crystal & symmetry & system & method & remark & result \\
\hline
ordered In$_{0.5}$Ga$_{0.5}$S & - & sheet, bilayer, parallel stacking, S over S & rev-vdW-DF2 & doubtful & E$_{vac}$ − E$_{CBM}$ 5.14 eV \\
BaO$_6$RuSrTi & P4mm, tetragonal & (1+1) SL & DFT-PBEsol & doubtful & magnetic moment 0.00 μB/atom \\
Ta$_2$ZrNbSi$_3$Ge & Pm, No. 6 & 1 + 1 superlattice & DFT-PBEsol & - & mass density 8.913 g cm⁻³; nearest-neighbor distance averaged over all atoms 2.598 Å; length of lattice vector a 4.781 Å; length of lattice vector b 3.535 Å; c-axis lattice parameter 7.750 Å; lattice angle β of the conventional cell 91.07 ° \\
InGa3As2P2 & Pm & 2 + 2 superlattice & PET-OMAD-S (machine-learned potential) & - & V/N 22.7 Å^3/atom \\
AuIrNb$_6$ & P$\bar{4}$m2, tetragonal & (2+2) SL & DFT-PBE & - & mass density 11.17 g cm⁻³; nearest-neighbor distance averaged over all atoms 2.650 Å; length of lattice vector a 5.201 Å; c-axis lattice parameter 10.40 Å; average nearest-neighbor distance around Au (CN = 12) 2.926 Å; average nearest-neighbor distance around Ir (CN = 12) 2.889 Å \\
S$_2$SeZn$_3$ & R3, rhombohedral & - & DFT-PBEsol & - & E$_f$ -0.75 eV per atom \\
Br$_2$Pb & - & sheet, bilayer, parallel stacking, Br above subsurface Br & optB88-vdW & - & VBM depth below vacuum 7.12 eV \\
S$_2$SeTeZr$_2$ & P3m1, trigonal & - & PBE+D3(BJ) & doubtful & density of states within about 0.4 eV of the Fermi energy 0.197 states/eV per atom \\